DFT results

Q: What does B3PW91 give for K2GeBr4 (space group C2/m) (+1% biaxial (001) strain at constant perpendicular cell length)?
A: The calculated band gap E_g is 3.5 eV.

Q: What does r²SCAN give for ordered PbSe0.75S0.25 (space group Cm)?
A: The electron effective mass m* is 0.30 m_0.